## Fe2Co13 [P-1]
DFT (r2SCAN) results
formation energy of the most stable exchange antisite pair: -0.07 eV